hexagonal CdSe (cadmium(II) selenide) (space group #180) | optPBE-vdW | calculated band gap 0.00 eV [experiment: CdSe (P63mc): band gap 1.7 eV (bulk)]
YbRu2Si2 (space group I4/mmm) | r2SCAN meta-GGA (remark: doubtful: the average over energy may be far from the value at the Fermi level itself, and can even change the other way) | density of states within about 0.2 eV of the Fermi level 2.221 states/eV per atom
Mg6NPAs2 (space group Fm-3m) | r²SCAN+rVV10 | energy of formation -0.66 eV per atom
Y2Co2In (space group Immm) | r2SCAN meta-GGA | net moment 0.39 μB per atom